crystal; symmetry; functional; remark; electron effective mass m* [m_0]
orthorhombic ordered Mo0.5W0.5O3; Cmm2, #35; r²SCAN+rVV10; doubtful; 0.44
trigonal CsKPdC2; P3m1, #156; HSE06; -; 0.56
tetragonal K2PI5; I4mm, #107; r2SCAN; -; 0.51
Hf4Se7S; Cm; rVV10; doubtful; 0.51
Sr6SnPbNF; F-43m; HSE06; -; 0.07
trigonal InAl5As4P2; P3m1, #156; LAK; -; 0.40
CdZnSi2P4; I-4; HSE06; -; 0.38
rhombohedral ordered Mg0.5Hg0.5O; R-3m, #166; PBEsol; doubtful; 0.42
Al3As2Sb; Cmc21; LDA; -; 0.18
monoclinic MgSiPAs; Cc, #9; rMS-RPBEl; -; 0.36
LiAg3I4; I-42m; PBEsol; -; 0.22
monoclinic La2AgP2O; C2/m, #12; r2SCAN; -; 0.34
hexagonal Mg2ZnBN3; P63/mmc, #194; PBEsol; -; 0.22
monoclinic Pb5ZnS5Te; Cm, #8; r2SCAN; -; 0.44
ScZnRhO4; Imma; r2SCAN; -; 0.59
monoclinic ordered YBr2I0.5Cl0.5; Cm, #8; r²SCAN+rVV10; doubtful; 0.97
tetragonal Ga7PAs6; I-4m2, #119; HSE06; -; 0.07
rhombohedral NaLuP2O6; R3, #146; r2SCAN; -; 1.17
trigonal LaYCu2O4; P-3m1, #164; PBEsol; -; 0.85
rhombohedral RbK4CuSb2; R-3m, #166; PBEsol+D3; -; 0.18
tetragonal YScNb2O8; I-4, #82; r2SCAN; -; 3.25
AlB2P2As; I-4m2; r2SCAN; doubtful; 0.35
cubic NaYOsH6; F-43m, #216; PBEsol+D3(BJ); -; 0.63
trigonal SrCoO6Br; P312, #149; PBEsol; doubtful; 1.67
monoclinic CaH4O2Br2; C2/m, #12; PBEsol; -; 0.42
orthorhombic Au2SiS3; Cmc21, #36; r2SCAN; -; 0.51
TiSi2C3; P63mc; LDA; -; 1.22
GaAlNP; Pmc21; r2SCAN; -; 0.28
Hf2S4Br3Cl; P1; rVV10; doubtful; 2.66
HgTa2O6; Imm2; AM05; -; 0.60
tetragonal Tl2ZrBr5I; I4mm, #107; r2SCAN; -; 1.33
rhombohedral scandium sesquitelluride; R-3c, #167; r²SCAN+D3(BJ); doubtful; 0.70